First-principles data

AlH(CH3) adsorbed on the CH3-precovered (8.6 nm⁻²), Al/Sc-terminated Al3Sc(111) surface (1.16 nm² surface supercell) was studied in rev-vdW-DF2 (remark: the layer rearranges into a higher form than its reference, and a lower one may exist), where its ΔΦ_ads equals 0.20 eV and its harmonic ν_max of the adsorbate equals 3026 cm⁻¹.
atomic Al adsorbed on Al-terminated θ-CuAl2(001) precovered with 8.2 F per nm² (1.83 nm² surface supercell) was studied in rev-vdW-DF2 (remark: the surface itself rearranges; may include a further rebuilding of the surface), where its ΔΦ_ads equals -0.24 eV and its harmonic ν_max of the adsorbate equals 357 cm⁻¹.
atomic H coadsorbed with 12.5 preadsorbed CO per nm² on Mo(110) (1.12 nm² surface supercell) was studied in rev-vdW-DF2, where its ΔΦ_ads equals 0.27 eV and its harmonic ν_max of the adsorbate equals 1287 cm⁻¹.